Q: What does r2SCAN+rVV10 give for the band of the bend of OH bonded to Si (the lower in wavenumber of 2 such; one mode per cell) at the reacting site before the step O-H* + SiPh(OMe)3 → O-SiPh(OMe)2* + MeOH on Q³ α-cristobalite SiO₂(101) surface (4.9 SiOH nm⁻²) (lateral cell size 1.6 nm²) (remark: not checked against measurements)?
A: The infrared intensity I⊥ (per cell, field perpendicular to the surface plane) is 15 km/mol.

Q: What does DFT-r2SCAN give for cleavage through a sheet of interstitial F in the (0001) plane of Ru [P63/mmc] (3.95 F per nm² or 1 per 4 primitive cells of the plane, neutral cell, cut between atomic planes 2.13 Å apart, with F on the relaxed surface after cleaving)?
A: The partial charge on fluorine from Bader analysis is -0.67 e, the nearest F–Ru separation is 2.258 Å and the height of fluorine relative to the outermost substrate atom is 1.67 Å.

Q: What does HSE06 + Boltzmann transport with a constant relaxation time give for Li₂RhIn [No. 216] (r2SCAN-relaxed structure) (remark: the same calculation in r2SCAN missed its lab check on Hall coefficients for a constant mean free path; the mean Hall coefficient's sign depends on the scattering that is assumed)?
A: The weak-field ordinary Hall coefficient at 295 K is 0.426 ×10⁻¹⁰ m³/C.

Q: What does harmonic transition-state theory on rev-vdW-DF2 give for chlorine-assisted abstraction HCOOH* + Cl* → HCOO* + HCl* on Mo(110) precovered with 5.3 Cl per nm² (simulation cell of 1.12 nm² in the surface plane) (remark: this method missed its lab check on clean surfaces' barriers; an adsorbed state may be short-lived; the layer rearranges into a higher form than its reference, and a lower one may exist; only an estimate, as no saddle converged)?
A: The log10 of the reverse reaction rate per site in s⁻¹ at unit coverages and 300 °C is 9.9.

Task: estimate the ωB97M-V//ωB97X-D3(BJ) result for the gas-phase protolysis MoH2Cp2 + CH3OH → MoH(CH3O)Cp2 + H2 (remark: this method missed its lab check on activation energies).
Answer: activation enthalpy at 298 K relative to the separated reactants on the singlet surface 224.0 kJ mol⁻¹

Q: What does DFT-HSE06 give for In-doped polar orthorhombic HfO₂ (Pca2₁) with In on 12.5% of cation sites and charge-compensating vacancies on 3.12% of O sites (cell and ions relaxed to zero stress, single Hf₂₈In₄O₆₂ SQS cell) (remark: not checked against measurements)?
A: The isotropic aggregate bulk modulus, (KV + KR)/2 is 200 GPa and the Hill-averaged shear modulus is 98 GPa.

Q: What does PBEsol on r2SCAN+rVV10 geometries give for DyAlO₃ (perovskite) (Pnma phase, no external stress, a ≤ b ≤ c in pseudocubic notation) (remark: this method missed its lab check)?
A: The ε∞ along a is 4.11, the high-frequency dielectric constant along b is 4.23 and the ε^∞_cc is 4.23.

Q: What does optB86b-vdW give for an AbA-BcB-AbA-stacked WS₂/MoS₂/WS₂ heterotrilayer (site letters run upward, cations lowercase and anions uppercase, layers constrained to equal in-plane lattice constants) (remark: not checked against measurements)?
A: The vacuum-aligned VBM (upper-side vacuum) is -5.442 eV and the CBM energy referenced to the top-surface vacuum level is -4.295 eV.

Task: estimate the PBE0-D3(BJ)//ωB97X-D3(BJ) result for the gas-phase dissociative ionization e⁻ + GeFBr → GeBr⁺ + F + 2 e⁻ (remark: not checked against measurements).
Answer: Eth (thermochemical, 0 K) 12.58 eV

Task: estimate the DFT-r2SCAN result for a Zn atom (with a share of the trapped electrons; neighbours O at 1.94, 1.96 and 2.09 Å; nearest metal In at 2.66 Å; 1.96 Å from the defect) at an O vacancy (charge 0; the missing O was bonded to 1 In, 2 Ga and 1 Zn; nearest metals In at 1.6 Å, Zn at 2.0 Å, Ga at 2.3 Å, Ga at 2.5 Å and Ga at 2.8 Å) in amorphous form of InGaZnO₄ (remark: such values missed their lab check; a learned potential made the glass).
Answer: ⁶⁷Zn quadrupolar coupling constant C_Q 13.3 MHz and ηQ 0.71

Task: estimate the DD-PBE0 on HSE06 geometries result for the vacancy–aluminum complex (V_Zn–Al_Zn) in ZnO (charge +1, spin 1, about Cs symmetry, nucleus: Zn with 4 O at 1.93 to 2.01 Å, 2.01 Å from the atom with the most spin, mean of 2 alike).
Answer: ⁶⁷Zn electric quadrupole coupling e²qQ/h 17.1 MHz and ∫(ρ↑ − ρ↓) dV over the atom's Voronoi cell 0.009 electrons

Task: estimate the ωB97M(2)//PBE0-D3(BJ) result for the gas-phase reaction NiCp2 → NiCp + Cp (remark: not checked against measurements).
Answer: bond dissociation enthalpy at 298 K 365.4 kJ mol⁻¹

Q: What does PBE0-D3(BJ) give for the gas-phase reaction InMe2(OiPr) + NH3 → InMe(NH2)(OiPr) + CH4 (remark: not checked against measurements; the barrier from the reactants' complex may be much higher)?
A: The enthalpy of activation at 298 K (one step, relative to separated reactants) is 76.0 kJ mol⁻¹ and the ΔS^‡ of the elementary step at 298 K and 1 bar, vs. separated reactants is -160 J/(mol K).

Q: What does PBEsol (partly with r2SCAN force constants) + T-matrix and Boltzmann transport give for hydrogen substituting for oxygen (H_O) in α-Ga₂O₃ [No. 167] (direction-averaged, q = +1, n_def = 1e20 cm⁻³, carrier-phonon scattering not included) (remark: the same calculation in r2SCAN missed its lab check on dopants that give free carriers; the defect's scattering is probably a little low)?
A: The LTC at room temperature with the defect modelled solely by changes in interatomic force constants is 14.2 W m⁻¹ K⁻¹.

Task: estimate the r2SCAN with HSE06 band edges result for As on O's site in ZrO2 [Pca21] (on the 4a site with 3 Zr + 1 O neighbours at a mean 2.23 Å) (remark: a further charge may be stable; this method missed its lab check).
Answer: most positive thermodynamically stable charge state 5 e and lowest stable charge state q -1 e

Q: What does transition-state theory on ωB97M-V//PBE0-D3(BJ) with Lindemann falloff give for the gas-phase reaction Hhfac → CF3CCC(CF3)O + H2O (Hhfac: hexafluoroacetylacetone (enol), hfac: hexafluoroacetylacetonate) (remark: this method missed its lab check on main-group rates)?
A: The log10 of the first-order rate constant in s⁻¹ at 300 °C under 100 Pa of N₂ is -17.9.

Q: What does r2SCAN+rVV10 give for AlCl3 adsorbed on fluorinated monoclinic HfO2(001), with 7.6 bridging F per nm² (coverage 0.95 per nm², intact) (remark: not checked against measurements; one of several forms of this termination; the surface is metastable, as it has a lower form)?
A: The E(adsorbate/surface) − E(surface) − ½E(Al₂Cl₆) is -1.70 eV.

Task: estimate the rev-vdW-DF2//r2SCAN+rVV10 result for the reaction Si3H8(g) → SiH(SiH3)2* + H* (dissociative adsorption) at neighbouring atoms of two dimers in one row (bare Si and bare Si) on clean Si(001)-2×1 (2.36 nm² cell) (remark: not checked against measurements).
Answer: adsorption energy before reaction (negative if bound) -0.73 eV

Q: What does optB88-vdW//rev-vdW-DF2 give for CH₃CH(CH₃)NH₂ on Al-terminated θ-CuAl₂(001) (remark: the same calculation in rev-vdW-DF2 missed its lab check)?
A: The surface binding energy of the adsorbate, Eb (negative if bound) is -1.22 eV and the reaction energy to form it from the gases CH₄, NH₃ and H₂ is 0.86 eV.

Task: estimate the r2SCAN ΔSCF result for an added O atom (bonded to 5 Ti at 2.05 to 2.29 Å; 2.3 Å into the electrode from the electrode's outer plane) at interstitial O (2.3 Å into the electrode from the electrode's outer plane) in a stack of (010)-oriented monoclinic HfO₂ between two (001)-oriented TiN electrodes with O added at an areal density of 3.7 nm⁻² (remark: atoms' shifts narrowly missed their lab check; one small model of the interface; includes a wider rearrangement of the stack; atoms move off their sites).
Answer: O 1s binding energy relative to the Fermi level, calibrated to one measured line 530.67 eV

Q: What does r2SCAN+rVV10 give for the reaction SiH3CH3(g) → SiH2CH3* + H* (dissociative adsorption) at the two atoms of one dimer (bare Si and bare Si) on clean Si(001)-(2×1) with one subsurface Sb atom just below the reaction site (2.36 nm² slab cell) (remark: not checked against measurements)?
A: The adsorption energy before reaction (negative if bound) is -0.59 eV and the ΔE_rxn from the separated reactants to the product is -2.19 eV.

Task: estimate the RPBE + a Boltzmann size-effect model result for NbS [No. 187] (grain-boundary-free, perfectly rough surfaces (p = 0), orientationally averaged) (remark: not checked against measurements; its bulk resistivity comes from a calculation that missed its lab check).
Answer: thin-film resistivity at 295 K and 5 nm thickness 29.7 micro-ohm cm, thin-film resistivity at 295 K and 10 nm thickness 25.4 micro-ohm cm, thin-film resistivity at 295 K and 20 nm thickness 23.3 micro-ohm cm and thin-film resistivity at 295 K and 50 nm thickness 22.2 micro-ohm cm

Task: estimate the B3LYP-D4/C-PCM result for the first intermediate in the aqueous cleavage of the Si-N bond of Si(NH2)3-NHSi(NH2)3 (a cluster model of silicon nitride) by F⁻ (3 further explicit waters, etchant at 1 mol/L, associative path; at this point: adduct).
Answer: Si(central)–N(leaving) bond length 1.750 Å, d(Si–F) of the new bond 1.820 Å and angle between the newly formed bond and the leaving-group bond 87 deg

Q: What does ωB97M-V//ωB97X-D3(BJ) give for gaseous AlCl2(dmae) (name: dichloro(2-dimethylaminoethoxo)aluminium)?
A: The O 2p contribution to the hole orbital after ionisation without geometry relaxation is 64 %, the Cl 3p contribution to the hole orbital after ionisation without geometry relaxation is 15 %, the H 1s contribution to the hole orbital after ionisation without geometry relaxation is 13 %, the C 2p contribution to the hole orbital after ionisation without geometry relaxation is 5 % and the √⟨r²⟩ of the orbital emptied upon vertical ionization is 1.8 Å.